Calculated properties

According to r²SCAN with semicore states, a Ga atom (bonded to 4 O at 1.84 to 1.88 Å) in amorphous InGaZnO$_4$ quenched at 270 K/ps (defect-free, quenched sample 1) (remark: such values missed their lab check; a learned potential made the glass) has a C_Q (e²qQ/h) of ⁷¹Ga of 24.5 MHz.